First-principles data

| Formula | Symmetry | System | Method | Remark | Result |
|---|---|---|---|---|---|
| CsRbAgSb | P21/m | neutral Sb vacancy, 32-atom cell | r²SCAN+D4 | doubtful: the moment doesn't fit the electron count, so bands are partly filled on this k-mesh | total spin magnetic moment of the cell 0.750 Bohr magnetons; max. atomic spin moment ms 0.043 Bohr magnetons |
| SrAuZn2Sn | I4mm | neutral Sr vacancy, 25-atom cell, from the pure elements | SevenNet-0 (machine-learned potential) | - | E_f 2.47 eV |
| Ba2CoB2O6 | C2/m | - | r²SCAN+rVV10 | not the ground state; doubtful: it includes the strain energy of another functional's geometry | formation energy -2.69 eV/atom |
| B20 RuSi | - | Rh incorporated on the Ru sublattice, 1 in 16 | HSE06 | doubtful | total spin magnetic moment of the cell 1 Bohr magnetons |